We ran r2SCAN+rVV10 with HSE06 band edges on Cu on As's site in CuAsO4 [C2/m] (remark: further charges may be stable) and found that its unpaired electrons (charge 0) is 0.00 and its unpaired electrons (charge -1) is 1.
When the H_O defect in baddeleyite (ZrO₂) (4e (0.43, 0.17, 0.66)) is calculated with r2SCAN with HSE06 band edges, the unpaired electrons (charge +1) is 0.00, the unpaired electrons (charge 0) is 1 and the unpaired electrons (charge -1) is 0.00.
We ran r2SCAN on the BaPt₄As₆(11-1) surface [C2/c] (terminated by half a plane of Ba over As, from the bulk band edges) and found that its ionization potential is 4.14 eV.
When the Hf_Zn defect in wurtzite ZnO is calculated with HSE06 (remark: further charges may be stable), the transition level above valence band (+2/+1) is 2.40 eV, the transition level below conduction band (+2/+1) is 0.13 eV and the transition level below conduction band (+1/0) is 0.03 eV.